First-principles data

Task: estimate the rev-vdW-DF2 result for the surface reaction HI_ad → H_ad + I_ad on Ru(0001) in the presence of 11.8 preadsorbed O per nm² (cell cross-section 1.02 nm^2) (remark: not checked against measurements).
Answer: energy of reaction with all species adsorbed separately -0.77 eV

Task: estimate the RPBE//rev-vdW-DF2 result for the reaction Ir(EtCp)(chd)* + O* → Ir(EtCp)* + cyclo[CH(O)CHCH2CH2CHCH]* on Ir(111) precovered with 7.4 O per nm² (1.61 nm² cell, chd: 1,3-cyclohexadiene) (remark: the clean surface's value is doubtful; DFT didn't follow the whole path; it binds differently on the clean surface; the clean surface's cell may differ in width).
Answer: transition-state destabilisation relative to the clean surface, both energies referenced to the gas (positive = less stable) 1.26 eV

Task: estimate the RPBE on r2SCAN geometries result for Zr migration by the vacancy mechanism in TiSi2 (Cmcm) (on Ti's site, paired with a vacancy of Ti, axes a < c < b, rich limits set by the pure elements or spontaneous vacancies, ignoring other compounds) (remark: the same calculation in r2SCAN missed its lab check; an upper bound; diffusion in real samples may be far faster).
Answer: E<sub>a</sub> for diffusion, equilibrium c<sub>v</sub>, Ti-rich 7.49 eV and E<sub>a</sub> for diffusion, equilibrium c<sub>v</sub>, Si-rich 6.11 eV

Task: estimate the hybrid DFT (HSE06) result for Au on Si's site next to interstitial Fe in diamond cubic Si (Fd-3m) (charge -1, spin 2, about Cs symmetry, nucleus: Si with 3 Si at 2.33 to 2.34 Å, 1 Au at 2.41 Å and 1 Fe at 2.88 Å, 2.88 Å from the atom with the most spin) (remark: the ground state is unsure; the isotropic part lacks core polarization).
Answer: ²⁹Si principal hyperfine coupling constant (smallest in magnitude) -10.3 MHz, ²⁹Si A-tensor principal component of second-largest magnitude -11.0 MHz and silicon-29 hyperfine interaction along the principal axis of strongest coupling -12.7 MHz

Task: estimate the DD-r2SCAN result for B on Mg's site next to Sc on Mg's site in MgO (Fm-3m) (in its lowest form at each charge) (remark: not checked against measurements).
Answer: relaxation volume of the defect with charge 0 10.6 Å3, lowest (most negative or least positive) strain derivative of the formation energy among defect orientations, (001) biaxial tension, q = 0 -212 meV/%, maximum dE_f/dε over defect orientations for biaxial tensile strain in the (001) plane, charge state 0 -85 meV/%, rate of change of the formation energy with uniaxial-stress tensile strain along [110], q = 0, lowest value over orientations -181 meV/% and highest slope of formation energy vs. tensile strain among defect orientations, uniaxial stress along [110], charge 0 18 meV/%

Q: What does ωB97M-V/SMD//B3LYP-D4 give for the first intermediate in the aqueous cleavage of the Zr-O bond of Zr(OSiH3)2(OH)-OSiH3 (a cluster model of a silicate of Zr) by F⁻ (3 further explicit waters, etchant at 1 mol/L, a path on which the metal first binds the new group; at this point: with the bond whole and a new group other than water on the metal)?
A: The WBI of the Zr–O bond to the leaving group is 0.75, the q<sub>IAO</sub>(central Zr) is 1.71 e, the partial charge on the leaving oxygen from intrinsic atomic orbital analysis is -0.95 e and the Wiberg bond index of the newly formed Zr–F bond is 0.59.

Task: estimate the HSE06 on r2SCAN geometries result for an extra W atom in amorphous Zr2Al2O7 (charge 0, mean over cells) (remark: not checked against measurements; a learned potential made the glass; an electronic state is unsure; a lower path may be missing).
Answer: migration barrier over 10 Å from the lowest-energy site 3.55 eV

Q: What does DFT (r2SCAN) give for an O atom (bonded to 4 In; 3.81 Å from the defect) (the lower in coupling of 2 such) at an O vacancy holding one H (charge -1; as H on metal; the missing O was bonded to 1 In and 2 Ga; nearest metals Ga at 1.6 Å, In at 1.7 Å, Ga at 2.1 Å, In at 3.5 Å and In at 3.6 Å) in amorphous 4:1:1 indium-gallium-zinc oxide (remark: such values missed their lab check; a learned potential made the glass; it may ionize in a larger cell; metals trap two of the electrons, and in HSE06 such forms are almost never as stable as charge +1)?
A: The ¹⁷O quadrupole coupling C_Q (eQV_zz/h) is -1.89 MHz and the asymmetry parameter η of the electric field gradient tensor is 0.72.